Computed values

r2SCAN meta-GGA predicts that Mg2Mn2S3Se in Cm (+2% uniaxial strain along [001]) has a calculated band gap of 2.11 eV.